{"compound": "ZnIn2", "space_group": "Fm-3m", "method": "DFT (r2SCAN)", "length of lattice vector a [angstrom]": 6.542}